Simulation summary

1. CdPb2Br6, sheet: PBEsol (remark: doubtful: the cell and its end members may not have kept one structure) alloy formation energy referenced to the corresponding PbBr2 and CdBr2 sheets 5.775 meV/atom